With PBEsol, we obtain for CoCuAl2 (P4/mmm) a K0 of 163 GPa.

Calculations on hexagonal Ir3Ti3GeSi2 (P-62m) (at a pressure of 12 GPa) with TPSS yield a calculated energy gap of 0.00 eV.

Calculations on GaSc2BN4 (P3m1) (on the lattice of GaAl2BN4) with PBEsol yield an average distance from each atom to its closest neighbor of 1.741 Å and an average nearest-neighbor distance at the 4-coordinate Sc site of 1.928 Å.

With r2SCAN, we obtain for rorisite (CaFCl) (remark: without LO-TO splitting) a highest optical phonon frequency at Γ of 351 cm-1.

Calculations on rhombohedral Ge3Si2 (R3m) (biaxially strained by +3% in the (100) plane, cell otherwise fixed) with PBEsol yield an average distance from each atom to its closest neighbor of 2.442 Å, a distance from silicon to the closest atom in its first coordination shell of 2.416 Å and a distance from Si to its farthest first-shell neighbor of 2.473 Å.

Calculations on tetragonal TiZrNbHfO8 (I-4) ((001) in-plane biaxial strain of +1.2%) with SevenNet-l3i5 (machine-learned potential) yield a total energy per atom referenced to zero strain of 3.879 meV/atom and a half-trace of the in-plane stress tensor (compression negative) of 4.537 GPa.

With r2SCAN, we obtain for tetragonal MoZrC2 (P4/mmm) (in the unit cell of TaMoC2) a K0 of 371 GPa.

Calculations on L12 Fe3Pt (Pm-3m) with MACE-MPA-0 (machine-learned potential) yield a Voigt–Reuss–Hill shear modulus of 47.99 GPa, a Young's modulus (Voigt–Reuss–Hill average) of 131.4 GPa, an elastic stiffness c11 of 191.5 GPa, an elastic stiffness c12 of 155.9 GPa, an elastic stiffness c44 of 90.76 GPa and an isotropic Poisson ratio (VRH) of 0.369.

Calculations on rhombohedral Sn2Co3Ag3 (R3m) (FM) with TPSS yield a near-Fermi-level density of states (DOS, window half-width ≈ 0.4 eV) of 0.748 states/eV per atom, a spin polarisation in the vicinity of the Fermi level of -44.03 % and a maximum site-projected spin moment of 1.360 μ_B.

Calculations on monoclinic ZnMg5O6 (C2/m) ((010) in-plane biaxial strain of -0.75%) with PBE yield an electron effective mass m* of 0.33 m_e.

Calculations on cubic Ni6Er3Si2 (Im-3m) with PBE yield a unit-cell parameter a of 8.710 Å.

Calculations on orthorhombic SiSn (Pmma) ((001) in-plane biaxial strain of +0.75%) with PBE (remark: doubtful) yield a near-Fermi-level density of states (DOS, window half-width ≈ 0.2 eV) of 0.062 states/eV per atom.

With PBEsol, we obtain for rhombohedral BiInAu4 (R3) a unit-cell parameter a of 5.557 Å, a c-axis lattice parameter of 13.57 Å, a density of 15.26 g/cm^3, an average distance from each atom to its closest neighbor of 2.860 Å and a distance from indium to the closest atom in its first coordination shell of 3.002 Å.

With PBEsol, we obtain for tetragonal ZnMn6GeC2 (P4/mmm) a magnetization M of 0.86 μ_B/atom.

With PBE+SOC, we obtain for trigonal Mo2TaN3 (P-3m1) a near-Fermi-level density of states (DOS, window half-width ≈ 0.4 eV) of 0.432 states/eV per atom and an energy per atom referenced to the P-6m2 atomic arrangement of 1.029 meV/atom.

With PET-OMat-S (machine-learned potential), we obtain for tetragonal VTiPb2O6 (P4/mmm) a K0 of 165 GPa.